Ti3Ni in Pm-3n, zinc substituting for nickel, substituted fraction x = 1/8 | HSE06 | density of states within about 0.4 eV of the Fermi energy: 0.760 states/eV per atom